According to LAK on r²SCAN geometries, an O atom (bonded to 2 Ga and 1 Zn; 3.42 Å from the defect) at an O vacancy (charge +2; the missing O was bonded to 1 Ga and 2 Zn; nearest metals Zn at 1.9 Å, Ga at 2.1 Å, Zn at 2.6 Å, Zn at 2.8 Å and Zn at 3.3 Å) in a-InGaZnO$_4$ (remark: such values missed their lab check; a learned potential made the glass) has a nuclear quadrupole coupling constant C_Q of ¹⁷O of 4.42 MHz.